We ran PBEsol at r²SCAN's lattice on C on O's site next to N on O's site in HfO2 in Pca21 (charge -1, at a 4-fold site of O, C1 symmetry) and found that its d(C–N) at the defect is 1.587 Å.